{"compound": "HCO* → CH* + O* on Ru(0001)", "method": "optB88-vdW//rev-vdW-DF2", "remark": "not checked against measurements", "energy of reaction with all species adsorbed separately [eV]": -1.33}
{"compound": "SiCl* → Cl* + Si* on Ni/Si-terminated NiSi(111)", "method": "rev-vdW-DF2", "remark": "this method missed its lab check", "forward barrier Ea,fwd, referenced to the adsorbed reactant [eV]": 0.65}
{"compound": "beta-Si3N4", "space_group": "P63/m", "system": "B on Si's site next to C on N's site, charge +2, on the N site with 3 Si at 1.73 Å, atom: N with 1 C at 1.35 Å and 2 Si at 1.87 to 1.89 Å, 1.3 Å from the defect", "method": "r²SCAN", "ground-state Bader charge of N [e]": -1.79, "shift in the QTAIM atomic charge of N from its value in the defect-free crystal [e]": 0.52}
{"compound": "gas-phase reaction Si(NMe2)3(dmp) → Si(NMe2)3 + dmp", "system": "dmp: 3-dimethylaminopropyl", "method": "PBE0-D3(BJ)", "remark": "not checked against measurements", "bond strength as the dissociation enthalpy at T = 298 K [kJ/mol]": 356.0, "reaction entropy ΔSr (298 K, 1 bar) [J/(mol K)]": 230}
{"compound": "[Fe(C₆H₄O₂)(H₂O)₄]⁺(aq) = [Fe(C₆H₄O₂)(OH)(H₂O)₃](aq) + H⁺(aq)", "system": "ligand, in any protonation state: catecholate", "method": "ωB97M-V/SMD//B3LYP-D4 with no outer waters and a literature proton hydration energy", "remark": "this method missed its lab check; the method's mean absolute error on like measurements is 4.1 log units; a ligand is largely a radical, so the oxidation state is only formal", "acid ionization constant (pK_a) at 25 °C": 7.8, "standard molar Gibbs energy of reaction at 25 °C [kJ/mol]": 44.7}
{"compound": "gaseous HfCpH2", "system": "name: (cyclopentadienyl)dihydridohafnium", "method": "ωB97X-D3(BJ)", "ZPE correction [eV]": 2.571}
{"compound": "free pair of neutral boron and iridium atoms", "system": "head-on impact, CM-frame energies, lowest electronic state obtained", "method": "scalar-relativistic CCSD(T)", "remark": "not checked against measurements", "minimum approach distance at an energy of 1000 eV [angstrom]": 0.4204, "minimum approach distance at an energy of 3000 eV [angstrom]": 0.2754}
{"compound": "ScNi₂Si₂", "space_group": "I4/mmm, no. 139", "method": "LAK", "remark": "not checked against measurements", "ballistic conductance per unit area across the (001) plane [×10¹⁵ S/m²]": 0.974, "ballistic conductance per unit area across the (100) plane [×10¹⁵ S/m²]": 0.736, "ballistic conductance per unit area across the (110) plane [×10¹⁵ S/m²]": 0.691, "ballistic conductance per unit area across the (101) plane [×10¹⁵ S/m²]": 0.781, "ballistic conductance per unit area across the (111) plane [×10¹⁵ S/m²]": 0.721, "mean ballistic G/A, averaged over all planes [×10¹⁵ S/m²]": 0.822}
{"compound": "EtSH adsorbed on bare wurtzite ZnO(10-10)", "system": "molecular adsorption, coverage 0.75 nm⁻²", "method": "r2SCAN+rVV10", "remark": "not checked against measurements; at best metastable, as a reacted form is lower in r2SCAN+rVV10", "adsorption energy (negative if bound) [eV]": -1.25}
{"compound": "reaction O2* → 2 O* on Ir(111) precovered with 1.2 (MeCp) per nm²", "system": "lateral cell area: 1.61 nm²", "method": "harmonic transition-state theory on optB88-vdW//rev-vdW-DF2", "remark": "the same calculation in rev-vdW-DF2 missed its lab check on clean surfaces' barriers; any barrier to entering the layer is left out", "log10(sr) at 300 °C, with sr the reactive sticking coefficient without blocking by the layer": 0.0}
{"compound": "amorphous Ga-Zn-O with Ga:Zn = 5:1", "system": "Ga atom (neighbours O at 1.82, 1.88 and 1.90 Å; H at 1.55 Å; nearest metal Ga at 2.96 Å; 1.55 Å from the defect) at an O vacancy holding one H (charge 0; as H on metal; the missing O was bonded to 3 Ga; nearest metals Ga at 1.7 Å, Ga at 1.8 Å, Ga at 2.0 Å, Ga at 3.2 Å and Ga at 3.5 Å)", "method": "HSE06 on r2SCAN geometries", "remark": "not checked against measurements; a learned potential made the glass; this method's Ga and In couplings were 30 to 70% too small in two measured radicals; the isotropic part lacks core polarization; this form is never the stable one in HSE06", "isotropic average Tr(A)/3 of the ⁶⁹Ga hyperfine tensor [MHz]": 137, "⁶⁹Ga hyperfine tensor eigenvalue closest to zero [MHz]": 120, "⁶⁹Ga HFC tensor principal value of intermediate magnitude [MHz]": 124, "largest-magnitude ⁶⁹Ga A-tensor principal component [MHz]": 168}
{"compound": "wurtzite GaN with Gd on 8.33% of the cation sites", "system": "(0001) film at -2% biaxial strain, one quasi-random Ga44Gd4N48 cell", "method": "r2SCAN+rVV10", "remark": "not checked against measurements", "kt2 (electromechanical coupling) [%]": 1.3}
{"compound": "freestanding (111)-oriented monoclinic Hf₀.₅Zr₀.₅O₂ (P21/c) thin film with a thickness of 5 cation layers", "system": "hafnium and zirconium occupying alternate planes, 2 H₂O added to each face of the 49 Å² cell", "method": "r2SCAN+rVV10", "remark": "not checked against measurements; sensitive to the arrangement of H", "average metal–oxygen bond distance for O bonded to 2 cations on the side with the lower vacuum level [angstrom]": 2.07, "average Bader charge of 2-fold cation-coordinated oxygen at the lower-vacuum-level surface [e]": -1.32, "average metal–oxygen bond distance for O bonded to 3 cations on the side with the lower vacuum level [angstrom]": 2.13, "average Bader charge of 3-fold cation-coordinated oxygen at the lower-vacuum-level surface [e]": -1.32, "average metal–oxygen bond distance for O bonded to 4 cations on the side with the lower vacuum level [angstrom]": 2.20, "average Bader charge of 4-fold cation-coordinated oxygen at the lower-vacuum-level surface [e]": -1.35}
{"compound": "reaction Al(iPr-amd)I* → AlI* + iPr-amd* on Al/Co-terminated CoAl(110)", "system": "iPr-amd: N,N'-diisopropylacetamidinate", "method": "rev-vdW-DF2", "remark": "this method puts whole depositions too far uphill; a bond is so stretched that an adsorbate may be little more than its pieces", "energy of reaction with all species adsorbed separately [eV]": 1.03}
{"compound": "bare (110) face of RuAl", "system": "C atom (bonded to 3 H and N; one of 8 alike) of intact adsorbed Zr(NMe2)4, coverage = 1.00/nm2", "method": "r2SCAN ΔSCF on r2SCAN+rVV10 geometries", "remark": "its lab check passed, but had no case like this", "C 1s core-level binding energy relative to EF (calibrated against one experimental peak) [eV]": 285.47}
{"compound": "sinoite (Si₂ON₂)", "system": "Pd substituting for Si", "method": "r2SCAN with HSE06 band edges", "remark": "less sure for a partly filled d or f shell; the host's gap may be too narrow", "transition level ε(+1/0) measured from the VBM [eV]": 1.08, "transition level ε(+1/0) measured down from the CBM [eV]": 5.54, "transition level ε(0/-1) measured from the VBM [eV]": 2.12, "transition level ε(0/-1) measured down from the CBM [eV]": 4.50, "transition level ε(-1/-2) measured from the VBM [eV]": 3.85, "transition level ε(-1/-2) measured down from the CBM [eV]": 2.76}